Computed values

1. hexagonal CaTe (calcium telluride) [P63/mmc]: MACE-MPA-0 (machine-learned potential) arithmetic mean of the Voigt and Reuss shear moduli 7.22 GPa, modulus of elasticity (Hill average) 19.98 GPa, Poisson's ratio (Voigt–Reuss–Hill average) 0.383
2. trigonal BaSc2Si2O8 [P-3]: SevenNet-l3i5 (machine-learned potential) arithmetic mean of the Voigt and Reuss shear moduli 23.17 GPa, modulus of elasticity (Hill average) 62.09 GPa, elastic tensor component C11 102.2 GPa, elastic tensor component C12 48.11 GPa, elastic tensor component C13 46.98 GPa, elastic tensor component C33 92.76 GPa
3. marcasite-type ruthenium diphosphide: DFT-r2SCAN arithmetic mean of the Voigt and Reuss shear moduli 153.1 GPa, modulus of elasticity (Hill average) 366.3 GPa, Poisson's ratio (Voigt–Reuss–Hill average) 0.196, speed of sound (longitudinal, polycrystalline) 8.083 km s⁻¹, isotropic aggregate V_S 4.970 km s⁻¹
4. diamond cubic silicon [Fd-3m]: DFT-r2SCAN arithmetic mean of the Voigt and Reuss shear moduli 68.89 GPa, modulus of elasticity (Hill average) 167.4 GPa, elastic tensor component C11 168.7 GPa, elastic tensor component C12 62.46 GPa, elastic tensor component C44 81.96 GPa [experiment: shear modulus 66.6 GPa (isotropic aggregate from single-crystal data), Young's modulus 160 GPa (298 K), C11 166 GPa (diamond, single crystal, pure), C12 63.9 GPa (diamond, single crystal, pure), C44 80 GPa (cubic)]
5. Nowotny–Juza lithium zinc phosphide, constrained to the LiZnAs lattice: MACE-MPA-0 (machine-learned potential) arithmetic mean of the Voigt and Reuss shear moduli 30.28 GPa, modulus of elasticity (Hill average) 71.93 GPa, elastic tensor component C11 83.24 GPa, elastic tensor component C12 15.92 GPa, elastic tensor component C44 28.22 GPa, Poisson's ratio (Voigt–Reuss–Hill average) 0.188
6. monoclinic La2ScGaO6 [P21/c]: MACE-MPA-0 (machine-learned potential) arithmetic mean of the Voigt and Reuss shear moduli 74.31 GPa, modulus of elasticity (Hill average) 192.9 GPa
7. rhombohedral ordered In0.5Al0.5Sb [R3m]: DFT-PBE arithmetic mean of the Voigt and Reuss shear moduli 23.59 GPa, modulus of elasticity (Hill average) 59.61 GPa, elastic tensor component C11 77.29 GPa, elastic tensor component C12 26.55 GPa, elastic tensor component C13 21.94 GPa
8. cubic AuMn [Pm-3m], constrained to the VMn lattice: SevenNet-l3i5 (machine-learned potential) arithmetic mean of the Voigt and Reuss shear moduli 133.2 GPa, modulus of elasticity (Hill average) 372.9 GPa, elastic tensor component C11 709.2 GPa, elastic tensor component C12 578.7 GPa, elastic tensor component C44 213.8 GPa, Poisson's ratio (Voigt–Reuss–Hill average) 0.400
9. Nowotny–Juza lithium zinc nitride: DFT-PBE arithmetic mean of the Voigt and Reuss shear moduli 83.89 GPa, modulus of elasticity (Hill average) 202.2 GPa, elastic tensor component C11 268.8 GPa, elastic tensor component C12 37.19 GPa, elastic tensor component C44 67.45 GPa
10. trigonal W3RuN4 [P3m1]: PET-OMat-S (machine-learned potential) arithmetic mean of the Voigt and Reuss shear moduli 68.35 GPa, modulus of elasticity (Hill average) 188.8 GPa, elastic tensor component C11 324.0 GPa, elastic tensor component C12 182.9 GPa, elastic tensor component C13 221.8 GPa, elastic tensor component C33 610.0 GPa
11. TlAlSb2 [P-4m2]: SevenNet-l3i5 (machine-learned potential) arithmetic mean of the Voigt and Reuss shear moduli 10.58 GPa, modulus of elasticity (Hill average) 28.97 GPa, elastic tensor component C11 55.61 GPa, elastic tensor component C12 27.89 GPa, elastic tensor component C13 30.25 GPa, elastic tensor component C33 46.49 GPa
12. orthorhombic CdBeZn2Se2Te2 [Cmm2]: SevenNet-0+D3(BJ) (machine-learned potential) arithmetic mean of the Voigt and Reuss shear moduli 15.89 GPa, modulus of elasticity (Hill average) 43.54 GPa, Poisson's ratio (Voigt–Reuss–Hill average) 0.370, speed of sound (longitudinal, polycrystalline) 3.732 km s⁻¹, isotropic aggregate V_S 1.697 km s⁻¹, Θ_D (elastic) 194.7 K
13. monoclinic CuIn2Sn2 [C2/c]: MACE-MPA-0 (machine-learned potential) arithmetic mean of the Voigt and Reuss shear moduli 10.62 GPa, modulus of elasticity (Hill average) 29.53 GPa, Poisson's ratio (Voigt–Reuss–Hill average) 0.390, speed of sound (longitudinal, polycrystalline) 2.838 km s⁻¹, isotropic aggregate V_S 1.206 km s⁻¹, Θ_D (elastic) 140.5 K
14. orthorhombic FeCoPt2 [Pmmm]: SevenNet-0 (machine-learned potential) arithmetic mean of the Voigt and Reuss shear moduli 66.76 GPa, modulus of elasticity (Hill average) 181.7 GPa, Poisson's ratio (Voigt–Reuss–Hill average) 0.361, speed of sound (longitudinal, polycrystalline) 4.449 km s⁻¹, isotropic aggregate V_S 2.075 km s⁻¹, Θ_D (elastic) 292.0 K
15. Cd4HgTe5 [P3m1]: Stillinger-Weber (force field) arithmetic mean of the Voigt and Reuss shear moduli 18.72 GPa, modulus of elasticity (Hill average) 48.98 GPa, elastic tensor component C11 68.99 GPa, elastic tensor component C12 30.98 GPa, elastic tensor component C13 27.74 GPa, elastic tensor component C33 72.12 GPa
16. wurtzite AlAs [P63mc], on the lattice of GaAs: DFT-r2SCAN arithmetic mean of the Voigt and Reuss shear moduli 43.85 GPa, modulus of elasticity (Hill average) 110.7 GPa, elastic tensor component C11 142.6 GPa, elastic tensor component C12 53.00 GPa, elastic tensor component C13 36.30 GPa [experiment: unstrained AlAs (F-43m): shear modulus 44 GPa, Young's modulus 116 GPa]